We ran PBEsol+D3 on AlNaO6PbSn (space group R3) (remark: doubtful: it includes the strain energy of another functional's geometry) and found that its formation energy per atom is -1.89 eV atom⁻¹.

We ran PET-OMAD-S (machine-learned potential) on CHfMoN (space group P31m) and found that its formation energy per atom is -0.61 eV atom⁻¹.